binary-encounter-Bethe (BEB) theory on Hartree-Fock orbitals with an ωB97M-V threshold run on gaseous SnI, name: tin monoiodide (remark: not checked against measurements) finished: σ_max (total electron-impact ionization) = 10.6 Å², position of the maximum in the electron ionisation cross-section = 47 eV
r2SCAN+rVV10 run on polar o-Hf0.5Zr0.5O2 with 6.25% of the cations replaced by Y and 1.56% of the O sites left vacant as compensation, clamped to the polar phase's (001) plane at +2% biaxial strain, in its own lowest orientation, one quasi-random Hf15Zr15Y2O63 cell finished: effective coordination number of Y = 6.3, average first-shell bond length of Y = 2.270 Å, effective coordination number of Hf = 6.6, average first-shell bond length of Hf = 2.139 Å, effective coordination number of Zr = 6.5, average first-shell bond length of Zr = 2.148 Å
DD-PBE0 run on peroxide O-O bond arising from self-trapping of holes (net charge +2) in InGaZnO4 glass cooled at 3 K ps⁻¹, on atoms within a few Å of an O site at the top of the valence band, originally bonded to Ga at 1.86 Å, Zn at 2.01 Å, Ga at 2.08 Å, Zn at 2.16 Å (remark: a learned potential made the glass; not checked against measurements, and a related check on crystals missed; one site in one model; includes a lasting rearrangement of the glass) finished: charge-state transition level (2+/0) under the CBM = 2.17 eV, charge-state transition level (2+/0) referenced to the VBM = 1.33 eV
r2SCAN with semicore states run on amorphous In-Ga-Zn oxide (In:Ga:Zn = 10:1:1), Ga atom (bonded to 5 O at 1.89 to 2.15 Å), defect-free, quenched sample 2 (remark: such values missed their lab check; a learned potential made the glass) finished: C_Q (e²qQ/h) of ⁷¹Ga = 16.8 MHz